First-principles data

| crystal | theory | remark | result |
|---|---|---|---|
| Ba₀.₅Sr₀.₅HfO₃–YLuO₃ heterointerface, strained to Ba₀.₅Sr₀.₅HfO₃ (001) | a dielectric-dependent hybrid + spin-orbit coupling | this method failed a lab check: barrier for electrons | conduction band lineup (YLuO₃ measured from Ba₀.₅Sr₀.₅HfO₃) 0.913 eV |
| NbRu (101) [P4/mmm]/AgInSe₂ (110) [I-42d] junction | r2SCAN+rVV10 | - | closest atomic contact across the interface 2.59 angstrom; dipole-induced potential shift at the interface -0.32 eV |